a substrate-free ZrO2 film with a thickness of 8 cation layers, cut parallel to the (101) plane of the polar Pca21 crystal (polar axis c, with 4 H2O taken up on each face per 37 Å² cell) was studied in PBEsol on r2SCAN+rVV10 geometries (remark: not checked against measurements; includes the effect of the field from its faces' net charge; it may have no barrier to the lower form; only metastable), where its excess energy per surface area (mean of both faces, relative to the crystal and free H2O at 0 K) equals -0.418 J/m² and its energy relative to the bulk monoclinic (P21/c) phase and free H2O at 0 K equals -68.6 meV per cation.